Computed values

Crystal	Space group	Theory	Calculated band gap [eV]	experiment
indium(III) selenide	Cm	rVV10	0.17	In2Se3 (α): band gap = 1.2 eV
LaNbSe4	I41/a	DFT (LDA)	0.75	-
Ba<sub>2</sub>SrAs<sub>2</sub>	P-3m1	DFT-r2SCAN	0.71	-
KAlTe<sub>2</sub>	I4/mcm	B3PW91	2.90	-